Calculated properties

MACE-MPA-0 (machine-learned potential) gives NiIn2S4 (space group Fd-3m) (remark: not the ground state) a heat of formation of -0.4 eV atom⁻¹.